{"formula": "AgAlS2SnTe2", "sg": "#5", "xc": "DFT (PBEsol)", "remark": "doubtful", "static permittivity": 13}
{"formula": "ordered Mg0.75Cd0.25S", "sg": "#166", "xc": "DD-r2SCANH", "theoretical smallest direct gap [eV]": 3.976}
{"formula": "MgS2SeSn2", "sg": "#139", "case": "on the lattice of MgPb2S2Se", "xc": "MGGAC", "median energy of the optical transitions [eV]": 3.598}
{"formula": "Cd3Ga2", "sg": "#164", "xc": "DFT (PBEsol)", "volume [Å³/atom]": 22}